DFT results

According to PBEsol+SOC, VSe2 [R3m] (at 4 GPa) has a density of states N(E) averaged over approximately EF ± 0.2 eV of 0.578 states/eV per atom, a maximum site-projected spin moment of 0.710 μ_B and a largest magnitude of the atomic orbital moment μL of 0.003 μ_B.
At the HSE06 hybrid DFT level, Al2B4Hf3 [R32] (+1.6% strain along the [1-100] axis, no transverse cell relaxation) shows a density of states N(E) averaged over approximately EF ± 0.2 eV of 0.113 states/eV per atom, a strain energy of 3.556 meV/atom and a uniaxial stress σ (positive in tension) of 5.686 GPa.
According to r2SCAN meta-GGA, CaLa2RhSr [P4/mmm] has a density of states N(E) averaged over approximately EF ± 0.2 eV of 0.852 states/eV per atom, a ħω_p (directional average) of 2.577 eV, an intraband plasma energy for polarisation parallel to the basal plane of 2.726 eV, a free-carrier plasma energy in the c direction of 2.248 eV, a product of resistivity and electron mean free path, averaged over directions of 29.06 10⁻¹⁶ Ω m² and an in-plane ρλ product of 26.39 10⁻¹⁶ Ω m².
At the DFT-LDA level, GeMgV [P4/nmm] (pressurized to 4 GPa) shows a density of states N(E) averaged over approximately EF ± 0.2 eV of 0.489 states/eV per atom.
According to DFT-LDA, CrC (chromium monocarbide) [Cmcm] (cell parameters taken from CrB) has a density of states N(E) averaged over approximately EF ± 0.2 eV of 0.771 states/eV per atom and an average band velocity magnitude at EF of 3.065 10⁵ m/s.
According to DFT (PBEsol), orthorhombic copper germanium selenide ((010)-plane biaxial strain: +0.5%) has a density of states N(E) averaged over approximately EF ± 0.2 eV of 0.160 states/eV per atom, a strain energy of 0.435 meV/atom and an average of the two in-plane principal stresses (tension taken as positive) of 0.637 GPa.
According to HSE06 hybrid DFT, HfTiAgCu [P4mm] has a density of states N(E) averaged over approximately EF ± 0.2 eV of 0.442 states/eV per atom and an average band velocity magnitude at EF of 4.716 10⁵ m/s.
At the AM05 level, Hf2NbC3 [P-3m1] (+1.6% uniaxial strain along [0001]) shows a density of states N(E) averaged over approximately EF ± 0.2 eV of 0.272 states/eV per atom.
According to HSE06 hybrid DFT, Cd4LaY [F-43m] has a density of states N(E) averaged over approximately EF ± 0.2 eV of 0.593 states/eV per atom.
At the HSE06 hybrid DFT level, As2Ba2MnO2Zn2 [I4/mmm] ((001) plane strained biaxially by +1%, remaining dimensions unchanged) shows a density of states N(E) averaged over approximately EF ± 0.2 eV of 0.029 states/eV per atom, a spin polarization near the Fermi level of 54.14 %, a maximum site-projected spin moment of 4.338 μ_B, a strain energy of 2.401 meV/atom and an average of the two in-plane principal stresses (tension taken as positive) of 1.913 GPa.
According to AM05, Al3Sc2Zn [R-3m] ((0001)-plane biaxial strain: -0.75%) has a density of states N(E) averaged over approximately EF ± 0.2 eV of 0.715 states/eV per atom, a strain energy of 1.457 meV/atom and an average of the two in-plane principal stresses (tension taken as positive) of -1.718 GPa.
According to SOGGA, BaGa2Li2Mg2 [R-3m] (cell parameters taken from Li2BaMg2Si2) has a density of states N(E) averaged over approximately EF ± 0.2 eV of 0.677 states/eV per atom.
At the TM level, CuPd2Sn [I4/mmm] shows a density of states N(E) averaged over approximately EF ± 0.2 eV of 0.412 states/eV per atom and an average band velocity magnitude at EF of 7.232 10⁵ m/s.
At the r2SCAN+rVV10 level, S2Se2TiW [Cm] shows a density of states N(E) averaged over approximately EF ± 0.2 eV of 0.455 states/eV per atom.
According to DFT-LDA, FeNi4 [Immm] has a density of states N(E) averaged over approximately EF ± 0.2 eV of 1.266 states/eV per atom, a spin polarization near the Fermi level of -70.53 % and a maximum site-projected spin moment of 2.568 μ_B.
According to r2SCAN+SOC, CuPtTi [P4/nmm] (cell parameters taken from TiPtAu) has a density of states N(E) averaged over approximately EF ± 0.2 eV of 0.405 states/eV per atom.